intermetallic TaNb$_{3}$Ni$_{16}$Al$_{4}$ (P$\bar{4}$3m, no. 215); BEEF-vdW (remark: doubtful: it includes the strain energy of another functional's geometry); E$_{f}$: -0.28 eV atom⁻¹
CuZn$_{2}$P$_{2}$O$_{8}$ (P$\bar{1}$, no. 2); r²SCAN+D3(BJ); E$_{f}$: -2.01 eV atom⁻¹